{"compound": "monoclinic InHg2CuTe4", "space_group": "Cm, No. 8", "method": "vdW-DF3-opt1", "energy of formation [eV/atom]": -0.12}
{"compound": "Ag2ZnPbO4", "space_group": "I-4", "method": "HSE", "energy of formation [eV/atom]": -0.59}
{"compound": "tetragonal Al2ZnPtY", "space_group": "I4mm, No. 107", "method": "DFT-LDA", "energy of formation [eV/atom]": -0.79}
{"compound": "rhombohedral Pd2BaSb", "space_group": "R-3m, No. 166", "method": "revTPSS", "energy of formation [eV/atom]": -0.73}
{"compound": "rhombohedral Sn3Si4Ge7", "space_group": "R3m, No. 160", "method": "r²SCAN", "energy of formation [eV/atom]": 0.08}
{"compound": "trigonal ordered CdSe0.5Te0.5", "space_group": "P3m1, No. 156", "method": "r²SCAN+rVV10+SOC", "energy of formation [eV/atom]": -0.59}
{"compound": "orthorhombic CuSrH3", "space_group": "Cmc2_1, No. 36", "method": "WC", "remark": "doubtful: it includes the strain energy of another functional's geometry", "energy of formation [eV/atom]": -0.40}
{"compound": "Ta2RuNi", "space_group": "P4/mmm", "method": "HSE", "energy of formation [eV/atom]": -0.25}
{"compound": "tetragonal Pt5MgAs", "space_group": "P4/mmm, No. 123", "method": "GGA-PBEsol", "energy of formation [eV/atom]": -0.47}
{"compound": "trigonal Pt3NbS8", "space_group": "P-3m1, No. 164", "method": "r²SCAN+rVV10", "energy of formation [eV/atom]": -0.60}
{"compound": "tetragonal BiZnHf", "space_group": "I4/mmm, No. 139", "method": "PET-OMat-S (machine-learned potential)", "energy of formation [eV/atom]": -0.14}
{"compound": "MoW2Ru9", "space_group": "P-3m1", "method": "HSE", "energy of formation [eV/atom]": -0.02}
{"compound": "cubic ZnPbRb2F6", "space_group": "Fm-3m, No. 225", "method": "PBEsol+D3", "energy of formation [eV/atom]": -2.55}
{"compound": "TiRh4Pt", "space_group": "F-43m", "method": "r²SCAN", "energy of formation [eV/atom]": -0.11}
{"compound": "tetragonal Ga3Co4Fe", "space_group": "P4/mmm, No. 123", "method": "MACE-MPA-0 (machine-learned potential)", "energy of formation [eV/atom]": -0.24}
{"compound": "trigonal Ga2ZnAg2", "space_group": "P-3m1, No. 164", "method": "r²SCAN", "energy of formation [eV/atom]": 0.05}